Computed values

H5NaRb4 (space group R-3m) | optB88-vdW | calculated minimum direct band gap: 3.003 eV
Cd2SSe (space group R3m), biaxially strained by +3% in the (0001) plane, cell otherwise fixed | HSEsol | calculated minimum direct band gap: 1.394 eV